formula & space group & theory & volume [Å³/atom] \\
\hline
GaLiSSe & I2₁2₁2₁, #24 & rev-vdW-DF2 & 21.9 \\
C₂Hf₂Nb & R3̄m, #166 & PBEsol & 13.9 \\